According to r²SCAN+SOC, Cs2TiP4O13 (space group P-1) has a valence spin splitting of 0.00 meV, a valence spin splitting coefficient α of 0.00 eV Å, a conduction spin splitting of 0.00 meV and a conduction spin splitting coefficient α of 0.00 eV Å.
According to r²SCAN+SOC, P2Se (space group P2_1/m) has a valence spin splitting of 0.00 meV, a valence spin splitting coefficient α of 0.00 eV Å, a conduction spin splitting of 0.00 meV and a conduction spin splitting coefficient α of 0.00 eV Å.
At the r²SCAN+SOC level, CaAl4Si2O10(OH)2 (space group Cc) shows a valence spin splitting of 0.00 meV and a conduction spin splitting of 0.00 meV.
At the r²SCAN+SOC level, NaBeH3 (space group P2_1/c) shows a valence spin splitting of 0.00 meV, a valence spin splitting coefficient α of 0.00 eV Å, a conduction spin splitting of 0.00 meV and a conduction spin splitting coefficient α of 0.00 eV Å.